Simulation summary

## SiO2 film on the Si(001) substrate, Si atom (bonded to 3 Si at 2.35 to 2.40 Å; 0.0 Å from the defect's centre; 0.4 Å into the Si from the interface) at a Si dangling bond (backed by three Si, a model of the Pb1 centre) (charge -1; 0.4 Å into the Si from the interface) in a stack
r²SCAN ΔSCF on HSE06 geometries results
remark: atoms' shifts narrowly missed their lab check; one small model of the interface; the frozen core made Si's shifts 12% too large in test molecules
core-level Si 2p binding-energy shift (relative to the same atom without the defect): -1.70 eV